First-principles data

Task: estimate the PBE+D3(BJ) result for an atomically thin sheet of ZrVS2Se2 (Pm, no. 6) (layer count 2).
Answer: cleavage energy E_cl 0.55 J m⁻²

Task: estimate the PBE+D3 result for an atomically thin sheet of hexagonal GaS (1L).
Answer: cleavage energy E_cl 0.26 J m⁻²

Task: estimate the r2SCAN+D3(BJ) result for an atomically thin sheet of H2ZnO2 (P-3m1, no. 164) (layer count 3).
Answer: cleavage energy E_cl 0.66 J m⁻²

Q: What does PET-OMat-S+D3(BJ) (machine-learned potential) give for an atomically thin sheet of ordered MoS1.5Se0.5 (Cm, no. 8) (1L)?
A: The cleavage energy E_cl is 0.52 J m⁻².